PET-OMat-S (machine-learned potential) gives Ti5Ru [P4/mmm] an isotropic shear modulus μ (Hill approximation) of 48.80 GPa, a Hill Young's modulus EH of 128.9 GPa, a single-crystal elastic constant C11 of 215.5 GPa, a single-crystal elastic constant C12 of 70.05 GPa, a single-crystal elastic constant C13 of 93.08 GPa and a single-crystal elastic constant C33 of 145.6 GPa. PET-MAD-S 1.6 (machine-learned potential) gives rhombohedral SrPtF [R-3m] an isotropic shear modulus μ (Hill approximation) of 30.20 GPa, a Hill Young's modulus EH of 81.67 GPa, a single-crystal elastic constant C11 of 158.8 GPa, a single-crystal elastic constant C12 of 110.9 GPa, a single-crystal elastic constant C13 of 46.59 GPa and a single-crystal elastic constant C33 of 129.3 GPa. DFT (PBEsol) gives monoclinic Zn4Hg2Se4TeS [Cm] an isotropic shear modulus μ (Hill approximation) of 21.16 GPa, a Hill Young's modulus EH of 56.39 GPa, a Poisson's ratio (Hill) of 0.332, a longitudinal acoustic velocity (polycrystalline average) of 3.634 km s⁻¹, a speed of sound (shear waves, polycrystal) of 1.821 km s⁻¹ and a θD from elastic constants of 208.9 K. DFT (PBEsol) gives orthorhombic Sn3Ge2Si [Imm2] an isotropic shear modulus μ (Hill approximation) of 33.31 GPa, a Hill Young's modulus EH of 83.20 GPa, a Poisson's ratio (Hill) of 0.249, an empirically predicted hardness HV of 5.030 GPa, a longitudinal acoustic velocity (polycrystalline average) of 4.351 km s⁻¹ and a speed of sound (shear waves, polycrystal) of 2.516 km s⁻¹.